RbLiS (P4/nmm) | r2SCAN | mean LO phonon frequency ω$_{LO}$: 34 meV
AgGaTe$_{2}$ (P$\bar{4}$m2, No. 115), p-type conduction | HSE06+SOC | absolute Seebeck coefficient S(T = 300 K) at doping level N = 1e+18 cm⁻³: 307 uV/K | absolute Seebeck coefficient S(T = 300 K) at doping level N = 1e+19 cm⁻³: 161 uV/K | absolute Seebeck coefficient S(T = 300 K) at doping level N = 1e+20 cm⁻³: 91 uV/K | absolute Seebeck coefficient S(T = 300 K) at doping level N = 1e+21 cm⁻³: 32 uV/K
MgCN$_{2}$ (R$\bar{3}$m, No. 166) | r2SCAN | average electronic dielectric constant: 3.20 | ⟨ε$_{static}$⟩: 8.0 | average polar phonon energy: 72 meV | average phonon energy: 74 meV
Sr2Ru7O18 (P-1) | r2SCAN | average phonon frequency: 369 1/cm | equivalent Debye temperature for the first phonon frequency moment: 708 K | largest gap in the phonon spectrum: 59 1/cm | vibrational energy at 0 K: 68.6 meV/atom | heat capacity per unit mass at constant volume and 298 K: 0.433 kJ/(kg K)